{"formula": "SnCdSSe", "case": "2D sheet, -0.8% biaxial strain in its plane", "xc": "DFT (LDA)", "energy relative to the unstrained cell [meV/atom]": -1.003, "mean in-plane stress, positive in tension [N/m]": 0.410}
{"formula": "LaFe4P12", "sg": "Im-3, #204", "case": "+1.5% biaxial strain in the (001) plane", "xc": "MACE-MPA-0 (machine-learned potential)", "energy relative to the unstrained cell [meV/atom]": 7.527, "mean in-plane stress, positive in tension [GPa]": 5.525}
{"formula": "In2PAs", "sg": "Cm", "case": "-2% uniaxial strain along [100]", "xc": "GFN1-xTB (tight binding)", "energy relative to the unstrained cell [meV/atom]": 1.822, "uniaxial stress, positive in tension [GPa]": -1.067}
{"formula": "Sb2S3", "case": "2D sheet, +2.4% biaxial strain in its plane", "xc": "DFT (r2SCAN)", "energy relative to the unstrained cell [meV/atom]": 5.652, "mean in-plane stress, positive in tension [N/m]": 1.054}